Simulation summary

DFT (r2SCAN) predicts that BeZnSi2As4 (I-4) (at 600 K) has a frequency below which heat is carried (50%) of 57 cm-1 and a frequency below which heat is carried (90%) of 115 cm-1.
DFT (r2SCAN) gives MgZn3S4 (Pm) (at 300 K) a frequency below which heat is carried (50%) of 45 cm-1 and a frequency below which heat is carried (90%) of 95 cm-1.
DFT (r2SCAN) gives SrSiO3 (Pm-3m) (at 600 K) a frequency below which heat is carried (50%) of 132 cm-1 and a frequency below which heat is carried (90%) of 454 cm-1.
DFT (r2SCAN) predicts that ScBiSr2O6 (No. 14) (absolute temperature 300 K) has a frequency below which heat is carried (50%) of 52 cm-1 and a frequency below which heat is carried (90%) of 155 cm-1.
DFT (r2SCAN) predicts that SmO2H2Cl (No. 62) (absolute temperature 300 K) has a frequency below which heat is carried (50%) of 59 cm-1 and a frequency below which heat is carried (90%) of 148 cm-1.
DFT (r2SCAN) gives PtLaSr2O6 (No. 14) (absolute temperature 300 K) a frequency below which heat is carried (50%) of 48 cm-1 and a frequency below which heat is carried (90%) of 134 cm-1.
r2SCAN+U predicts that CaNi2O5 (No. 59) (absolute temperature 600 K) has a frequency below which heat is carried (50%) of 76 cm-1 and a frequency below which heat is carried (90%) of 225 cm-1.
r2SCAN+rVV10 predicts that RbPSeS2 (No. 71) (absolute temperature 300 K) has a frequency below which heat is carried (50%) of 33 cm-1 and a frequency below which heat is carried (90%) of 301 cm-1.
DFT (r2SCAN) predicts that Bi2BaO6 (No. 162) (absolute temperature 300 K) has a frequency below which heat is carried (50%) of 49 cm-1 and a frequency below which heat is carried (90%) of 196 cm-1.
DFT (r2SCAN) gives SrY2Si3O10 (P-1) (at 300 K) a frequency below which heat is carried (50%) of 62 cm-1 and a frequency below which heat is carried (90%) of 175 cm-1.
DFT (r2SCAN) predicts that monoclinic zinc diarsenide (absolute temperature 300 K) has a frequency below which heat is carried (50%) of 37 cm-1 and a frequency below which heat is carried (90%) of 80 cm-1.
r2SCAN+rVV10 gives TlAcI (R-3m) (at 600 K) a frequency below which heat is carried (50%) of 26 cm-1 and a frequency below which heat is carried (90%) of 82 cm-1.
DFT (r2SCAN) predicts that PtAgF6 (No. 2) (absolute temperature 300 K) has a frequency below which heat is carried (50%) of 43 cm-1 and a frequency below which heat is carried (90%) of 165 cm-1.
DFT (r2SCAN) predicts that NiAlCr4S8 (F-43m) (at 300 K) has a frequency below which heat is carried (50%) of 61 cm-1 and a frequency below which heat is carried (90%) of 142 cm-1.
r2SCAN+rVV10 predicts that Cd2Mg2Te3Se (No. 5) (absolute temperature 300 K) has a frequency below which heat is carried (50%) of 24 cm-1 and a frequency below which heat is carried (90%) of 59 cm-1.
r2SCAN+U gives MoCrSiO6 (No. 102) (absolute temperature 300 K) a frequency below which heat is carried (50%) of 102 cm-1 and a frequency below which heat is carried (90%) of 226 cm-1.
r2SCAN+rVV10 gives LaK2Cl5 (No. 62) (absolute temperature 300 K) a frequency below which heat is carried (50%) of 32 cm-1 and a frequency below which heat is carried (90%) of 98 cm-1.
r2SCAN+rVV10 predicts that ScPSe4 (No. 12) (absolute temperature 300 K) has a frequency below which heat is carried (50%) of 34 cm-1 and a frequency below which heat is carried (90%) of 128 cm-1.
DFT (r2SCAN) gives CaAl2O7B2 (No. 167) (absolute temperature 600 K) a frequency below which heat is carried (50%) of 118 cm-1 and a frequency below which heat is carried (90%) of 355 cm-1.
r2SCAN+rVV10 predicts that K6MnS4 (P63mc) (at 300 K) has a frequency below which heat is carried (50%) of 36 cm-1 and a frequency below which heat is carried (90%) of 104 cm-1.
DFT (r2SCAN) gives SnCu3Ba4O9 (No. 223) (absolute temperature 600 K) a frequency below which heat is carried (50%) of 60 cm-1 and a frequency below which heat is carried (90%) of 183 cm-1.
DFT (r2SCAN) predicts that gallium nitride (GaN) (No. 136) (absolute temperature 300 K) has a frequency below which heat is carried (50%) of 82 cm-1 and a frequency below which heat is carried (90%) of 197 cm-1.
DFT (r2SCAN) gives beta-bismuth oxide (absolute temperature 300 K) a frequency below which heat is carried (50%) of 30 cm-1 and a frequency below which heat is carried (90%) of 332 cm-1.
r2SCAN+rVV10 predicts that KNdS2 (R-3m) (at 600 K) has a frequency below which heat is carried (50%) of 65 cm-1 and a frequency below which heat is carried (90%) of 124 cm-1.
r2SCAN+U gives PtCoF6 (No. 148) (absolute temperature 600 K) a frequency below which heat is carried (50%) of 56 cm-1 and a frequency below which heat is carried (90%) of 166 cm-1.
DFT (r2SCAN) predicts that Mg11Cu2O13 (No. 12) (absolute temperature 300 K) has a frequency below which heat is carried (50%) of 110 cm-1 and a frequency below which heat is carried (90%) of 330 cm-1.
DFT (r2SCAN) gives B-type scandium oxide (absolute temperature 600 K) a frequency below which heat is carried (50%) of 102 cm-1 and a frequency below which heat is carried (90%) of 375 cm-1.
DFT (r2SCAN) predicts that ordered Mg0.75Cd0.25O (No. 65) (absolute temperature 300 K) has a frequency below which heat is carried (50%) of 94 cm-1 and a frequency below which heat is carried (90%) of 347 cm-1.
DFT (r2SCAN) predicts that 10H-zinc sulfide (absolute temperature 600 K) has a frequency below which heat is carried (50%) of 52 cm-1 and a frequency below which heat is carried (90%) of 108 cm-1.
DFT (r2SCAN) gives Dy-211 (CuDy2BaO5) (absolute temperature 600 K) a frequency below which heat is carried (50%) of 50 cm-1 and a frequency below which heat is carried (90%) of 152 cm-1.
DFT (r2SCAN) predicts that Cu2MgSiS4 (Pmn21) (at 600 K) has a frequency below which heat is carried (50%) of 37 cm-1 and a frequency below which heat is carried (90%) of 70 cm-1.
DFT (r2SCAN) gives sodium metasilicate (Na2SiO3) (No. 36) (absolute temperature 600 K) a frequency below which heat is carried (50%) of 80 cm-1 and a frequency below which heat is carried (90%) of 497 cm-1.